First-principles data

MnScCsBr6 (P312, #149) by r²SCAN -> ΔEf -1.89 eV per atom
InScY2N4 (Fmmm, #69) by r²SCAN -> ΔEf -1.52 eV per atom
SnGeSeTe3 (Cmc21, #36) by r2SCAN+D3(BJ) -> ΔEf -0.13 eV per atom
C9H7N3OSe (P-1, #2) by r2SCAN+D3(BJ) -> ΔEf -0.11 eV per atom
Al5W (R32, #155) by LAK (remark: doubtful: it includes the strain energy of another functional's geometry) -> ΔEf -0.16 eV per atom
C12H16NiO2Te8 (P-1, #2) by r2SCAN+D3(BJ) (remark: doubtful: it includes the strain energy of another functional's geometry) -> ΔEf 0.05 eV per atom
Sm2O2Se (P-3m1, #164) by SevenNet-l3i5 (machine-learned potential) -> ΔEf -3.06 eV per atom
La3In2Ge4 (C2/m) by HSE06 (remark: doubtful: it includes the strain energy of another functional's geometry) -> ΔEf -0.68 eV per atom
CoNiRhRu (Cmm2, #35) by PBEsol -> ΔEf 0.33 eV per atom
SnLi2Te3 (Cc, #9) by HSE06 -> ΔEf -0.68 eV per atom
PtPd6Fe (P4/mmm, #123) by PET-OMat-S (machine-learned potential) -> ΔEf -0.08 eV per atom
WTi2ZrC4 (C2/m, #12) by SevenNet-l3i5 (machine-learned potential) -> ΔEf -0.66 eV per atom